| Formula | Space group | Case | Theory | Remark | ΔE$_{sub}$ [eV] |
|---|---|---|---|---|---|
| InNaSe$_{2}$ | No. 166 | Hg replacing In, 1/7 substitution | r²SCAN | - | 2.44 |
| Al$_{4}$GaP$_{4}$As | No. 82 | Te replacing P, 1/16 substitution | HSE06 | doubtful: it includes the strain energy of another functional's geometry | 1.67 |
| In$_{3}$Te$_{4}$ | No. 166 | Au replacing In (site 2 of 2), 1/12 substitution | r2SCAN+D3(BJ) | - | 1.37 |
| Ge$_{5}$Si$_{2}$C | No. 35 | N replacing C, 1/4 substitution | PET-OMAD-S (machine-learned potential) | - | -0.53 |
| B2 CuPd | No. 221 | Sn replacing Cu, 1/16 substitution | GGA-PBEsol | - | -2.04 |
| InGa2Sb3 | P3m1 | Sn substituting for Sb (site 3 of 6), 1 in 18 | optB86b-vdW | doubtful: it includes the strain energy of another functional's geometry | 0.45 |
| 3R-InCuO$_{2}$ | - | Bi replacing Cu, 1/7 substitution | GGA-PBEsol | doubtful | 0.85 |
| NaTePO5 | P-1 | S substituting for O (site 5 of 5), 1 in 20 | HSE06 | doubtful | 3.51 |
| In$_{3}$Fe$_{2}$Sr | No. 63 | Ru replacing Fe, 1/8 substitution | MACE-MPA-0 (machine-learned potential) | not the ground state | -0.44 |
| RhCaGe$_{3}$ | No. 107 | Cd replacing Ca, 1/5 substitution | revTPSS | doubtful: it includes the strain energy of another functional's geometry | 2.82 |
| Al$_{3}$GaSc$_{4}$N$_{8}$ | No. 8 | Y replacing Sc (site 4 of 4), 1/8 substitution | PET-MAD-S 1.6 (machine-learned potential) | - | 0.82 |
| BaB2PbO6 | R-3 | P substituting for O, 1 in 24 | SevenNet-l3i5+D3(BJ) (machine-learned potential) | - | 4.83 |